bare Rh(111) surface, band of the bend of NH bonded to N and two Rh (the lower in wavenumber of 2 such; one mode per cell) at the reacting site after the step N2H4 → NHNH2* + H* (N2H4 dissociates at a bond to H), in-plane cell area of 1.0 nm² by r2SCAN+rVV10 (remark: not checked against measurements; the product may have lower forms) -> infrared intensity (per cell, field normal to the surface) 0.0 km/mol
hydroxylated m-HfO2(-111) surface (OH coverage: 2.3 nm⁻² terminal, 2.3 nm⁻² bridging), band of the Hf-O stretch of OH bonded to two Hf (mixed with the bend of OH bonded to two Hf; antisymmetric Hf-O stretch of O bonded to four Hf; the lower in wavenumber of 2 such; one mode per cell) at the reacting site before the step O-H* + O-Hf(OH)3* → (O)2Hf(OH)2* + H2O (earlier: HfCl4 binds at O-H and loses Cl as HCl, then H2O replaces the grafted group's Cl with OH, releasing HCl (three times)), in-plane cell area of 1.3 nm² by DFT-PBEsol (remark: such values missed their lab check in r2SCAN+rVV10; less sure, as it couples to atoms that were held) -> harmonic wavenumber 461 cm-1
monoclinic As2Se3, Co_i by r2SCAN+rVV10 with HSE06 band edges (remark: a lower state may be missing; a charge may not be stable) -> zero phonon line (hole capture at charge 0) 1.31 eV, relaxation energy (hole capture at charge 0) 1.08 eV
hydrogen interstitial in a-SnO2, q = -1, hydroxyl site: O coordinated by Sn (2.10 Å), Sn (2.11 Å), next O 1.72 Å away from H by DFT-r2SCAN (remark: a learned potential made the glass; this method's wavenumbers just missed their lab check) -> harmonic O-H stretch wavenumber 3132 cm-1, O-H bond length 0.995 Å, Bader charge of H 0.63 e
AlN(10-10) surface carrying 8.6 adsorbed chlorine atoms per nm², with no adsorbates beforehand, removal of one surface atom as AlCl3(g), surface area of 0.93 nm² per cell by RPBE//r2SCAN+rVV10 (remark: not checked against measurements; a rebuilt layer, which a real surface needn't reach; an upper bound) -> removal energy (at the easiest site found, with any ligands taken from the surface) 1.15 eV
monoclinic ZrO2 (space group P21/c), As_O, at the O site with 3 Zr neighbors (average distance 2.09 Å), spin moment 1 μB in the 0 charge state and 0 μB in the -1 charge state by DD-r2SCAN (remark: it has rearranged away from the named sites; one charge is never the lowest (negative U); the host also self-traps holes; such values missed their lab check) -> emission width at 0 K (hole capture at charge -1) 0.49 eV
fully dehydroxylated α-quartz SiO2(0001) (siloxane-terminated), band of the rock of CH3 bonded to N (the 3rd highest in wavenumber of 4 such; one mode per cell) at the reacting site after the step SiMe3(NMe2) → SiMe3* + NMe2*, in-plane cell area of 1.4 nm² by DFT-PBEsol (remark: not checked against measurements; the product may have lower forms; rough, from few k-points) -> infrared intensity (per cell, summed over both in-plane directions) 1.7 km/mol
pristine W(110), surface W atom (bonded to 10 W, and to Si of the adsorbate; 0.1 Å above the adsorbate-free surface's top heavy atom; one of 3 alike) beside reacted SiCl2 (split into ClSi (on W) and Cl (on W)), at a coverage of 0.88/nm² by r2SCAN ΔSCF on r2SCAN+rVV10 geometries (remark: its lab check passed, but had no case like this; other products may be lower) -> core-level W 4f7/2 binding energy (from the Fermi level, calibrated to one measured line) 31.24 eV, core-level W 4f7/2 binding-energy shift (relative to the substrate's own line) -0.15 eV, initial-state part of the W 4f7/2 shift (relative to the substrate's own line) 0.03 eV, final-state (screening) part of the W 4f7/2 shift (relative to the substrate's own line) -0.18 eV
NbAs (space group I41md), freestanding (100) thin film (t = 0.69 nm), 4-atomic-layer slab, ordered O adsorption on the top side at a coverage of 2.4 × 10¹⁴ atoms/cm² by PBEsol + non-self-consistent spin-orbit coupling on rescaled r2SCAN geometries (remark: a slightly lower magnetic state may exist) -> density of states at the Fermi level (per atom of the conductor) 0.766 states/(eV atom)
surface dissociation step O2(ad) → 2 O(ad) on iridium(211) with a pre-existing oxygen coverage of 9.1 atoms per nm², in-plane cell area 1.09 nm² by RPBE//rev-vdW-DF2 (remark: not checked against measurements; the layer rearranges into a higher form than its reference, and a lower one may exist; the layer has a lower arrangement that the search missed; the search may have missed a lower arrangement of the layer) -> reaction energy (each species adsorbed separately) -1.24 eV
(10-10) surface of GaN with one OH bonded to each outermost gallium atom and one H to each outermost nitrogen atom, etch step *Ga + *OH + HF(g) + NH3(g) → *Ga-F + H2O(g) + NH3(g) (HF turning OH into H2O, with NH3 as the proton's relay), simulation cell of 0.99 nm² by r2SCAN+rVV10 -> change in the cell's outward dipole (after the step, with any gaseous product gone, from the surface before the step) -0.14 e Å
amorphous Ti36Si24C40, melt-quenched by DFT-PBEsol (remark: some light atoms bonded to each other; not fully relaxed; a learned potential made the glass) -> density 4.08 g/cm³
RuO4 adsorbate on bixbyite Y2O3(111) bearing 3.1 bridging F per nm² from fluorination, adsorbed as the whole molecule, 0.52 per square nanometre by ωB97M-V//r2SCAN+rVV10 (remark: not checked against measurements) -> adsorption energy (negative if bound) -1.02 eV
a 5-atom Mn cluster on Ru(0001), with a quarter layer of O in hcp hollows (2×2), lowest form found, unreacted with the surface by DFT-PBEsol (remark: the same calculation in r2SCAN+rVV10 missed its lab check; a larger cell may hold a lower, longer shape; rests on an intact structure that is metastable against reacting with the surface) -> binding energy per atom against isolated adatoms (positive if bound) 0.38 eV, energy to detach one atom as an isolated adatom 0.32 eV, binding energy per atom against free atoms (positive if bound) 3.87 eV, energy to split into adsorbed clusters of 3 and 2 atoms 0.42 eV
HfZrO4 (space group Pc), Al on Hf's site next to Ta on Hf's site, polar orthorhombic phase, Hf and Zr in alternate (001) planes, charge -1, spin 1/2, about C1 symmetry by r2SCAN on HSE06 geometries -> net spin on all the Al atoms 0.00 electrons, net spin on all the Hf atoms 0.02 electrons, net spin on all the O atoms 0.23 electrons, net spin on all the Ta atoms 0.65 electrons, net spin on all the Zr atoms 0.11 electrons
diamond cubic Si (space group Fd-3m), B_Si-Fe_i pair, total magnetic moment 4 μB for q = +1 and 3 μB for q = 0 by HISS (remark: from an extrapolated curve; such barriers missed their lab check, and real ones can be far lower) -> classical capture barrier from the configuration-coordinate curves (hole capture at charge 0) 0.03 eV